Crystal; System; Method; Remark; Result
Al(NEt2)3 adsorbed on α-cristobalite SiO2(101) with 4.9 single silanols per nm²; coverage 0.61 per nm², intact; r2SCAN+rVV10; at best metastable, as a reacted form is lower in r2SCAN+rVV10; "length of the shortest adsorbate-to-surface Al-O bond 1.97 Å; shortest H-bond distance r(H···N), surface O-H donor 1.55 Å; largest change in d(Al–N) from the free to the adsorbed molecule 0.075 Å; largest change in d(C–N) from the free to the adsorbed molecule 0.025 Å; largest change in d(C–H) from the free to the adsorbed molecule -0.010 Å"
AlMe3 adsorbed on GaN(10-10), with one OH on each top Ga and one H on each top N; molecular adsorption, coverage 1.01 nm⁻²; r2SCAN+rVV10; -; "length of the shortest adsorbate-to-surface Al-O bond 1.89 Å; largest change in d(Al–C) from the free to the adsorbed molecule 0.053 Å"
AlMe2(OiPr) adsorbed on hydroxylated α-Al2O3(0001), with 15.3 bridging OH per nm²; coverage 0.73 per nm², intact; r2SCAN+rVV10; -; "length of the shortest adsorbate-to-surface Al-O bond 1.91 Å; shortest donor-H-to-acceptor distance in O-H···O hydrogen bonds from the surface 1.65 Å; largest change in d(Al–O) from the free to the adsorbed molecule 0.086 Å; largest change in d(Al–C) from the free to the adsorbed molecule 0.033 Å"
AlMe2Cl adsorbed on Mo(110), with half a layer of O in threefold hollows (2×1); coverage 0.89 per nm², intact; rev-vdW-DF2; at best metastable, as a reacted form is lower in r2SCAN+rVV10; length of the shortest adsorbate-to-surface Al-O bond 1.85 Å